First-principles data

HSE06 + a hydrogenic model with r²SCAN's band mass gives Ge on Ga's site in zinc-blende GaAs in F-43m (remark: spin-orbit coupling matters here, and is left out; this method missed its lab check) an E(0/+1) - E_VBM of 1.36 eV and an E_CBM - E(0/+1) of 0.00 eV. As measured, GaAs (F-43m) has a defect level below the conduction band of 6 meV (for Ge, donor) and a defect level below the conduction band of 0.006 eV (for Ge, simple donor).